DFT results

Crystal & Space group & Case & Method & log10 of the equilibrium concentration of dissolved H in atoms per host atom at 100 °C & log10 of the equilibrium concentration of dissolved H in atoms per host atom at 400 °C & log10 of the equilibrium concentration of dissolved H in atoms per host atom at 800 °C \\
\hline
Mo & Im-3m & interstitial H atom, p(H2) = 1 bar, compound formation neglected & PBEsol on rescaled r2SCAN geometries & -10.0 & -6.8 & -5.4 \\